Computed values

Q: What does r2SCAN on a learned potential's paths give for v_O migration in ordered BaHf0.25Ti0.75O3 (I4mm) (ion charge: -2, path: the easiest that leads in all three directions)?
A: The Em (3D) is 0.64 eV.

Task: estimate the r2SCAN with HSE06 band edges result for a substitutional La impurity at the Sr site in SrZr(PO4)2 (P-1) (in the growth that favours it most) (remark: further charges may be stable).
Answer: formation energy at the VBM for charge state +1 -3.34 eV and formation energy at the VBM for charge state 0 1.37 eV